r2SCAN predicts that an As_{S} center (site 2 of 2) in a sheet of Mo2S2SeTe (12.5% As doping) has a net spin moment of the cell of 1 μB and a largest spin moment on one atom of 0.184 μB.
PBEsol gives Cs7NaTe8 [Cm, monoclinic] a volume of 42 Å³ per atom.
HSE06 gives the (100) surface plane of Pb4CdS5 [Immm, orthorhombic] (8.2 Å thick) a mean distance to the nearest neighbour of 2.631 Å, a distance between the film's outermost nuclei of 6.681 Å and a shortest distance between two atoms of 2.436 Å.
PBEsol gives a Sn_{Ge}^{0} center (site 5 of 6) in Sn5Ge6C [Cm, monoclinic] (36-atom supercell) a density of states within about 0.4 eV of the Fermi level of 0.161 states/eV per atom.
BLYP gives HgZn5S4Se2 [P3m1, trigonal] a computed widest gap near the Fermi level of 0.926 eV and a computed gap between filled and empty levels of 0.926 eV.
PBEsol gives Ca2TaNb3Ru6 [I4mm, tetragonal] a bulk modulus of 152 GPa.
PBEsol predicts that W3Mo2 [R-3m, rhombohedral] has a volume of 16 Å³ per atom.
r2SCAN gives TiV2Mo [Fm-3m, cubic] a volume of 15 Å³ per atom.
HSE06 predicts that RhCo5Ni2 [Pmmn, orthorhombic] (remark: doubtful: the cells may be in different spin or electronic states, so their differences needn't come from the stated change) has a density of states within about 0.4 eV of the Fermi level of 0.401 states/eV per atom, a spin polarisation near the Fermi level of -55.19 % and a largest spin moment on one atom of 2.170 μB.
HISS predicts that the (100) surface plane of AlAsO4 [P21, monoclinic] (8.9 Å thick) (remark: doubtful: a missing or small moment may come from starting with too little spin, or none) has an electron affinity of 7.7 eV.
PBEsol gives the (010) surface plane of CaLaNiCu [Amm2, orthorhombic] (3.9 Å thick) (remark: doubtful) a density of states within about 0.2 eV of the Fermi level of 0.801 states/eV per atom.
WC predicts that a sheet of Mo2SeTe3 [P2/m] (1 layer) (remark: doubtful) has an ionization energy of 4.9 eV.